Within r2SCAN+rVV10, La6Ge3TeS2 in C2/m is found to have an interband ε2 (0.5 eV) of 21, an interband ε2 (0.75 eV) of 16, an interband ε2 (1 eV) of 14, an interband ε2 (1.25 eV) of 12, an interband ε2 (1.5 eV) of 11 and an interband ε2 (2 eV) of 7.7. YSc2Pd4Ga in R-3m was studied in r2SCAN, where its interband ε2 (0.5 eV) equals 128, its interband ε2 (0.75 eV) equals 51, its interband ε2 (1 eV) equals 33, its interband ε2 (1.25 eV) equals 18, its interband ε2 (1.5 eV) equals 16 and its interband ε2 (2 eV) equals 9.9. Rh5Ge3 in Pbam was studied in r2SCAN, where its interband ε2 (0.5 eV) equals 56, its interband ε2 (0.75 eV) equals 44, its interband ε2 (1 eV) equals 35, its interband ε2 (1.25 eV) equals 33, its interband ε2 (1.5 eV) equals 31 and its interband ε2 (2 eV) equals 26. TiSb2 (titanium diantimonide) in Pnma was studied in r2SCAN, where its interband ε2 (0.5 eV) equals 39, its interband ε2 (0.75 eV) equals 27, its interband ε2 (1 eV) equals 29, its interband ε2 (1.25 eV) equals 31, its interband ε2 (1.5 eV) equals 29 and its interband ε2 (2 eV) equals 31. beta-zirconium monosilicide in Cmcm was studied in r2SCAN, where its interband ε2 (0.5 eV) equals 52, its interband ε2 (0.75 eV) equals 45, its interband ε2 (1 eV) equals 38, its interband ε2 (1.25 eV) equals 28, its interband ε2 (1.5 eV) equals 23 and its interband ε2 (2 eV) equals 17. YPdSi3 in P2/m was studied in r2SCAN, where its interband ε2 (3 eV) equals 16 and its interband ε2 (5 eV) equals 9.7. BaPdAu2 in R-3m was studied in r2SCAN, where its interband ε2 (3 eV) equals 6.4 and its interband ε2 (5 eV) equals 4.6. Within r2SCAN, La2RuZn2 in C2/m is found to have an interband ε2 (3 eV) of 12 and an interband ε2 (5 eV) of 5.8.